Calculations on cleavage through a sheet of Mn on Ta sites in the (10-10) plane of TaN (space group P-6m2) (WC-type structure, 2.95 Mn per nm² or 1 per 4 primitive cells of the plane, neutral cell, cut between atomic planes 1.70 Å apart, with N outermost on one side and Ta on the other) with r²SCAN (remark: not checked against measurements; r2SCAN probably overstates the clean faces' magnetism) yield a change in unrelaxed cleavage energy per Mn atom with respect to the pristine crystal of -2.42 eV, an ideal cleavage strength (rigid separation) of 50.7 GPa and a relative shift of the maximum traction from the pure-crystal value of -19.5 %.